Simulation summary

Formula  Symmetry  Case  Theory  Remark  Result
Ge(111), with one H on each top Ge atom  -  etch step (*Ge)2GeF2 → the surface without it + GeF2(g) (GeF2 leaving; once the site has reacted with 1 HF), 1.25 nm² cell  r²SCAN+rVV10  -  zero point correction to the reaction energy (separated products) -0.08 eV
the reaction Rh(C2H4)2(acac)* → Rh(C2H4)2* + acac* on Rh(111) precovered with 5.7 NH per nm²  -  1.57 nm² cell, acac: acetylacetonate  optB88-vdW//rev-vdW-DF2  the same calculation in rev-vdW-DF2 missed its lab check on clean surfaces' barriers; the barrier may be far too high, as the path may not begin at the reactant's lowest pose  activation barrier relative to the adsorbed reactant 1.17 eV
Cu(Me-amd) adsorbed on Al-terminated θ-CuAl2(001) precovered with 6.2 C2H5 per nm²  -  1.46 nm² cell, Me-amd: N,N'-dimethylacetamidinate  r²SCAN+rVV10//rev-vdW-DF2  the same calculation in rev-vdW-DF2 missed its lab check on clean surfaces; the surface itself rearranges; the layer rearranges into a higher form than its reference, and a lower one may exist; an adsorbed state may be short-lived; the layer has a lower arrangement that the search missed  E<sub>ads</sub> − E<sub>ads</sub>(clean surface), positive if weaker 1.52 eV
boron nitride  F-43m  B-site Cu, charge 0, spin 1, about C2v symmetry, nucleus: B with 4 N at 1.53 to 1.57 Å, 2.65 Å from the atom with the most spin, mean of 4 alike  r²SCAN on HSE06 geometries  -  ¹¹B quadrupolar coupling constant C<sub>Q</sub> -0.24 MHz; integrated spin magnetization in the atom's Voronoi volume -0.004 electrons
polar orthorhombic (Pca21) ZrO2  -  clamped to the polar phase's (011) plane at 0% biaxial strain, in its own lowest orientation  r²SCAN+rVV10  -  average effective coordination number of Zr 6.8; average length of bonds to Zr 2.147 Å; average effective coordination number of O 3.4; average length of bonds to O 2.145 Å
2H-WS<sub>2</sub> (space group P63/mmc) with Se replacing 1% of the S atoms (3.7×10²⁰ cm⁻³)  -  layered bulk crystal, periodic neutral dopants, pristine r2SCAN+rVV10 cell, no SOC  r²SCAN on r²SCAN+rVV10 geometries  not checked against measurements  number of free charge carriers in the host bands per impurity atom 0.00
NaCl-type AlN with 25% Zn and 8.33% Mo substitution on the cation sublattice  -  cell and ions relaxed to zero stress, single Al<sub>32</sub>Zn<sub>12</sub>Mo<sub>4</sub>N<sub>48</sub> SQS cell  LDA  the same calculation in r2SCAN+rVV10 missed its lab check; an electronic state is unsure; a structure has almost no gap, so the k-mesh may be too coarse  E − E<sub>wz</sub> 229.3 meV per formula unit
V_O + 2H defect close to the orthorhombic HfO<sub>2</sub>(100)/amorphous SiO<sub>2</sub> interface  -  in o-HfO<sub>2</sub>, 0.7 Å away from interface 1  HSE06  one site in one model; not checked against measurements  binding energy (positive if bound) relative to 2 separate atoms of interstitial H 6.1 Å into the orthorhombic HfO2 (Fermi level at the CBM of orthorhombic HfO2) -0.02 eV
the second transition state in the aqueous cleavage of the Si-O bond of Si(NH2)3-OSiH3 (a cluster model of silicon oxynitride) by two HF  -  3 further explicit waters, etchant at 1 mol/L, its parts already together, associative path; at this point: H transfer  B3LYP-D4/C-PCM  -  internuclear distance of the scissile Si–O bond to the leaving group 1.658 Å; imaginary frequency (absolute value) 45 cm^-1
low-density amorphous InGaZnO<sub>4</sub> (5.53 g/cm³)  -  H atom (of a hydroxyl; nearest O at 0.993 and 1.83 Å; its O has Ga at 1.90 Å (which has 5 O), Zn at 2.10 Å (4 O), Zn at 2.13 Å (4 O)) at interstitial H (charge +1; as a hydroxyl; nearest metals Ga at 2.3 Å, Zn at 2.4 Å, Zn at 2.5 Å, Zn at 2.5 Å and Ga at 2.9 Å)  r2SCAN  such values missed their lab check, which had only other elements; a learned potential made the glass  nuclear quadrupole coupling constant C_Q of ²H 0.213 MHz; EFG tensor asymmetry 0.10
Ni<sub>2</sub>Al<sub>3</sub>  P-3m1  Ge diffusion via vacancies, substitutional on the Al site, paired with V_Al  r2SCAN  not checked against measurements; an upper bound; activation energies built on it missed their lab check  migration barrier within the (001) plane 0.95 eV; upper limit on the migration energy for diffusion in all three dimensions 1.27 eV; energy of the highest solute–vacancy exchange transition state above the lowest-energy solute–vacancy pair 0.85 eV
CH2CH2OH adsorbed on Ru(0001) precovered with 1.9 (MeCp) per nm²  -  1.59 nm² cell  RPBE//rev-vdW-DF2  the same calculation in rev-vdW-DF2 missed its lab check on clean surfaces  ΔE<sub>f</sub> (vs. CH<sub>4</sub>(g), H<sub>2</sub>O(g), H<sub>2</sub>(g)) 2.71 eV
ceria (CeO2)  Fm-3m  interstitial B, with chemical potentials relative to the elements of 0 eV for B  r²SCAN with HSE06 band edges + a polaron self-interaction correction  a lower state may be missing; not checked against measurements  E<sub>form</sub> at the VBM (q = +2) -4.60 eV
surface reaction CH<sub>3</sub>C(CH<sub>2</sub>)NH<sub>2</sub>_ads → CH<sub>3</sub>C(CH)NH<sub>2</sub>_ads + H_ads on CoSi<sub>2</sub>(110), Co/Si termination  -  -  harmonic transition-state theory on optB88-vdW//rev-vdW-DF2  the same calculation in rev-vdW-DF2 missed its lab check on barriers  log10 of the forward rate coefficient in s⁻¹ at 200 °C 1.2; log10 of the forward rate coefficient in s⁻¹ at 300 °C 3.2; log10 of the forward rate coefficient in s⁻¹ at 400 °C 4.7; log10 of the site-normalized backward rate constant in s⁻¹ at unit coverages, 300 °C 5.1; log₁₀ of the surface reaction probability per collision from the gas phase at 300 °C -1.0
the transition state in the aqueous cleavage of the Ge-O bond of Ge(GeH3)2(OH)-OGeH3 (a cluster model of germanium's native oxide) by water  -  3 further explicit waters, in pure water, direct path with no adduct; at this point: Ge-O forms, Ge-O breaks and 2 H transfers  B3LYP-D4/C-PCM  -  internuclear distance of the scissile Ge–O bond to the leaving group 2.266 Å; imaginary frequency (absolute value) 959 cm^-1; forming Ge–O bond distance 2.104 Å; attack angle relative to the bond to the leaving group 171 °
amorphous indium gallium zinc oxide with an atomic ratio of In:Ga:Zn = 3:1:1  -  14 Ga atoms, quenched sample no. 8, free of defects  LAK on r²SCAN geometries  such values missed their lab check; a learned potential made the glass  average absolute nuclear quadrupole coupling constant C_Q of ⁷¹Ga across all sites 15.5 MHz; average magnitude of C_Q(⁷¹Ga) for the 8 Ga atoms bonded to 4 O 14.3 MHz; average magnitude of C_Q(⁷¹Ga) for the 5 Ga atoms bonded to 5 O 16.9 MHz
A-type lanthanum oxide  -  O-site C, spin state with total moment 0 μB for defect charge +6 and 1 μB for defect charge +5, metastable form of the defect at charge +5  r²SCAN + one-dimensional multiphonon theory with HSE06 coupling  it has rearranged away from the named sites; one charge is never the lowest (negative U); an unsure charge correction; one vibration describes it poorly; from an extrapolated curve; other routes probably dominate; such values missed their lab check badly, and real capture can be far faster  σ<sub>n</sub>(T = 300 K) for direct multiphonon capture of an electron at a defect of charge +6 1.1e-16 cm²
amorphous In-Zn oxide (In:Zn = 1:2)  -  H atom (neighbours Zn at 1.75 Å (which has 3 O), Zn at 1.80 Å (3 O), In at 2.10 Å (5 O); nearest O at 2.67 and 2.69 Å) at an O vacancy holding two H (charge 0; as two H on metals; the missing O was bonded to 1 In and 3 Zn; nearest metals Zn at 1.9 Å, Zn at 2.0 Å, In at 2.1 Å, Zn at 2.7 Å and Zn at 2.9 Å)  LAK on r²SCAN geometries  such values missed their lab check, which had only other elements; a learned potential made the glass  nuclear quadrupole coupling constant C_Q of ²H -0.038 MHz; EFG tensor asymmetry 0.71
wurtzite GaN  P63mc  Li on Ga's site next to interstitial Be, charge +1, spin 1/2, about Cs symmetry, nucleus: Ga with 4 N at 1.94 to 1.95 Å, 4.73 Å from the atom with the most spin, mean of 2 alike  HSE06  the isotropic part lacks core polarization  ⁶⁹Ga principal hyperfine coupling constant (smallest in magnitude) -1.41 MHz; middle principal value of A(⁶⁹Ga) by magnitude -7.86 MHz; ⁶⁹Ga principal hyperfine coupling constant (largest in magnitude) -8.03 MHz
wurtzite AlN  P63mc  Hf on Al's site next to S on N's site, charge +1, spin 1/2, about Cs symmetry, nucleus: Al with 3 N at 1.85 to 1.86 Å and 1 S at 2.21 Å, 3.83 Å from the atom with the most spin  r²SCAN on HSE06 geometries  the isotropic part lacks core polarization  isotropic hyperfine parameter a for ²⁷Al 48.1 MHz; ²⁷Al anisotropic hyperfine constant b (A∥ = a + 2b) 3.99 MHz
ditantalum nitride  P-31m  Ta-site La, rich limits from the elemental reference phases or the onset of spontaneous vacancy formation, neglecting secondary compound phases  PBEsol on r²SCAN geometries  not checked against measurements  heat of solution of bulk lanthanum at the Ta-rich limit 2.99 eV; heat of solution of bulk lanthanum at the N-rich limit 1.41 eV
monoclinic hafnium oxide  P2<sub>1</sub>/c  Hf-site Lu complexed with O-site C, charge +2, spin 1/2, on the O site with 3 Hf at a mean 2.08 Å, about C1 symmetry, nucleus: O with 1 C at 1.37 Å, 1 Hf at 2.13 Å and 1 Lu at 2.28 Å, 1.37 Å from the atom with the most spin  PBEsol on HSE06 geometries  -  isotropic ¹⁷O hyperfine constant A<sub>iso</sub> -5.84 MHz; anisotropic part b of the ¹⁷O hyperfine interaction (A∥ = a<sub>iso</sub> + 2b) -20.9 MHz; quadrupolar coupling constant χ of oxygen-17 -7.07 MHz; integrated spin magnetization in the atom's Voronoi volume 0.128 electrons
Ir(111), with a quarter layer of O in fcc hollows (2×2)  -  band of the wag of CH2 bonded to C and Ir (one mode per cell) at the reacting site after the step Ru(EtCp)2 → C14H17Ru* + H* (Ru(EtCp)2 dissociates at a C-H bond of an ethyl's CH3), 1.0 nm² supercell  r²SCAN+rVV10  the product may have lower forms  share of the assigned vibration in the band 66 %
zinc-blende aluminum antimonide  -  Al-site Cu  r²SCAN+rVV10  the spin is unsure  N<sub>unpaired</sub> (q = -1) 1; N<sub>unpaired</sub> (q = -2) 0.0; m<sub>loc</sub>(Cu), q = -1, PAW-sphere projection 0.14 μB
molybdenum  Im-3m  randomly distributed Ni_Mo substitutional defects, N<sub>defects</sub>/N<sub>sites</sub> = 12.0/100  PBEsol  -  minimum interatomic distance r<sub>min</sub> for Ni-Ni pairs 2.59 Å; minimum Ni–Mo nearest-neighbor distance 2.55 Å; minimum interatomic distance r<sub>min</sub> for Mo-Mo pairs 2.56 Å
amorphous indium gallium zinc oxide with an atomic ratio of In:Ga:Zn = 1:3:6  -  O atom (bonded to 2 Ga and 2 Zn; 3.71 Å from the defect) at interstitial H (charge +1; as a hydroxyl; nearest metals Ga at 2.4 Å, Ga at 2.5 Å, Zn at 2.6 Å, Zn at 2.7 Å and Ga at 2.9 Å)  LAK on r²SCAN geometries  such values missed their lab check; a learned potential made the glass  ¹⁷O QCC (C_Q) 3.74 MHz
TiSi2  Cmcm  interstitial O  RPBE  not checked against measurements  formation energy relative to the most stable O site in the extreme Ti-rich limit, where a native defect has zero formation energy 1.10 eV; formation energy relative to the most stable O site in the extreme Si-rich limit, where a native defect has zero formation energy 1.00 eV; relative formation energy of O (most stable site = 0) at chemical potentials midway between the two limits 0.55 eV
surface reaction NO* → N* + O* on the Hf/N-terminated HfN(100) surface  -  -  optB88-vdW//rev-vdW-DF2  the same calculation in rev-vdW-DF2 missed its lab check; the path may rise further; only an estimate, as no saddle converged  activation barrier relative to the adsorbed reactant 0.25 eV
Mn_Si substitutional defect at the coincidence-site interface of tetragonal-phase MoSi<sub>2</sub>(110) and Ta-terminated WC-structured TaN(0001)  -  one solute per 0.71 nm² of interface, lattice-matched at 4:9 surface cells with a 0.1° twist, mismatch strain of 2.8% and 2.5% taken up by TaN  r2SCAN  this method missed its lab check; an idealized interface, with no sites tried inside the TaN; the host has moments that may be an artifact; the conductor would break within itself first  Rice-Wang change in work of separation per solute atom, solute on the TaN fracture surface (negative if embrittling) 0.65 eV; areal change in work of separation caused by the solute (negative if embrittling), solute on the TaN fracture surface 0.15 J/m2
amorphous indium gallium zinc oxide with an atomic ratio of In:Ga:Zn = 3:1:2  -  Zn atom (neighbours O at 1.95, 2.02 and 2.03 Å; H at 1.75 Å; nearest metal In at 2.93 Å; 1.74 Å from the defect) at an O vacancy holding one H (charge -1; as H on metal; the missing O was bonded to 1 In and 3 Zn; nearest metals Zn at 1.7 Å, Zn at 1.9 Å, In at 2.0 Å, Zn at 2.1 Å and Zn at 3.3 Å)  r2SCAN  not checked against measurements; a learned potential made the glass; it may ionize in a larger cell; metals trap two of the electrons, and in HSE06 such forms are almost never as stable as charge +1; without the cell's charged background, about 0.2 eV higher per unit of positive charge; with the core hole its sign may differ  Zn 1s XPS binding energy shift (initial-state approximation) referenced to the mean of all Zn sites in the defect-free film 0.70 eV; initial-state ΔBE(Zn 1s) vs. the same atom without the defect 0.78 eV
NO/hydroxylated β-Ga<sub>2</sub>O<sub>3</sub>(010) with terminal and bridging OH coverages of 5.8 and 5.8 nm⁻² respectively  -  not dissociated, surface concentration 0.73E14 cm-2  r²SCAN+rVV10  -  surface distortion energy 0.04 eV; adsorbate distortion energy 0.00 eV; adsorbate-surface interaction energy E<sub>int</sub> at the adsorbed geometry -0.41 eV; nonlocal correlation contribution to the adsorption energy (dispersion) -0.15 eV; adsorption-induced change in zero-point energy 0.04 eV; highest adsorbate harmonic frequency 1930 cm^-1
2H-molybdenum disulfide  P6<sub>3</sub>/mmc  S-site O complexed with S-site Cl, 2H polytype, at the measured lattice, charge 0, Cs symmetry, local vibrational mode: the highest of 3, mainly a stretch of Mo-O  r2SCAN  -  fraction of the mode's kinetic energy localized on the defect's O atom 0.82; kinetic energy fraction of the mode localized on a Mo neighbor at 2.02 Å from the defect O 0.10; vibration angle of the defect's O atom with respect to the c-axis 39 °